First-principles data

Compound, Case, Method, Remark, Result
"HfO2:Ce (Pca2₁, Ce on 12.5% of cation sites)", "(111) layer biaxially strained by +2%, one Hf28Ce4O64 quasirandom cell, no configurational averaging", r²SCAN, not checked against measurements, average clamped static dielectric constant 27.4; out-of-plane static dielectric constant at fixed strain 25.1; mean electronic dielectric constant 4.99; static k value along the long a-axis at fixed strain 22.6; static relative permittivity εr along the b axis at constant strain 29.5; static dielectric constant along the polar c axis at fixed strain 30.0
A15 Nb3Ir, geometry optimized at the r²SCAN level, LAK, -, mean Fermi velocity vF 5.51 ×10⁵ m/s
a-InGaZnO (In:Ga:Zn = 1:4:1), "O atom (bonded to 1 In and 2 Ga; 1.86 Å from the defect) at an O vacancy holding two H (charge +2; as one H on metal and a hydroxyl; the missing O was bonded to 1 In and 2 Ga; nearest metals Ga at 1.6 Å, Ga at 2.0 Å, In at 2.6 Å, Ga at 3.2 Å and Ga at 3.3 Å)", r²SCAN, "not checked against measurements; a learned potential made the glass; without the cell's charged background, about 0.2 eV higher per unit of positive charge; with the core hole its sign may differ", initial-state O 1s core-level binding energy shift relative to the O average in the defect-free film -0.49 eV; defect-induced initial-state shift in the O 1s binding energy of the same atom -0.04 eV
clean Si(001)-(2×1) apart from the reaction site, "reaction H* + H* → H2(g) (recombinative desorption) at the two atoms of one dimer (Si-H and C-H), A = 2.36 nm² per surface cell", RPBE//r²SCAN+rVV10, r2SCAN+rVV10 missed its lab check on barriers, activation energy 2.68 eV; reverse barrier height with respect to the products in their adsorbed state 0.81 eV